[r2SCAN+rVV10] BiSb7Te12 (space group C2/m): m*e (∥ layers) = 0.13 m_0, m*_DOS (electrons) = 0.37 m_0, effective density of states in the conduction band at 300 K = 5.7e+18 per cm³, gap to the next-higher conduction band = 0.09 eV, effective mass of holes = 0.13 m_0, hole eff. mass (in-plane) = 0.10 m_0
[r2SCAN] ordered Zr1.5Ti0.5Sb (space group Immm): modulus of rigidity = 45.6 GPa, tensile modulus = 121 GPa, Poisson's coefficient ν = 0.33, crystallographic density Dx = 7.20 g/cm3, bulk modulus −V(∂P/∂V) = 115 GPa, universal elastic anisotropy index = 1.4
[r2SCAN+rVV10] TaHTeSe (space group R3m): valence-band separation Ev1 − Ev2 = 0.15 eV
[r2SCAN] BeSnAsP (space group I212121): mean atoms-in-molecules (AIM) charge on Be = 1.59 e, mean atoms-in-molecules (AIM) charge on Sn = 0.90 e, mean atoms-in-molecules (AIM) charge on As = -1.16 e, mean atoms-in-molecules (AIM) charge on P = -1.34 e